First-principles data

We ran LDA on ZnSnO₂ (space group P4mm) (remark: doubtful) and found that its hole effective mass (harmonic mean over directions) is 1.072 m_0.